DFT results

crystal, system, functional, remark, result
NH2 adsorbed on Mo(110) with an I precoverage of 6.2 nm⁻², 1.12 nm² cell, rev-vdW-DF2, -, net Bader charge of the adsorbate -0.50 e; ΔΦ_ads -0.10 eV; highest harmonic vibrational frequency of the adsorbate 3371 cm^-1
XeF2 adsorbed on bare bixbyite In2O3(111), "coverage 0.56 per nm², intact", r2SCAN+rVV10, "at best metastable, as a reacted form is lower in r2SCAN+rVV10", net Bader charge of the adsorbate -0.03 e; shift in the local vacuum level above the surface upon adsorption -0.18 eV